Computed values

CCSD(T) with measured sublimation enthalpies predicts that the reaction MoH2(EtCp)2(g) + 14 O2(g) → Mo(s) + 14 CO2(g) + 10 H2(g) has a ΔrH(298 K) of -58.94 eV.
ωB97M-V with measured sublimation enthalpies gives the ruthenium film growth reaction RuO4(g) + 8 N2H4(g) → Ru(s) + 8 NHNH(g) + 4 H2(g) + 4 H2O(g) (remark: this method missed its lab check) a ΔrH(298 K) of -0.32 eV.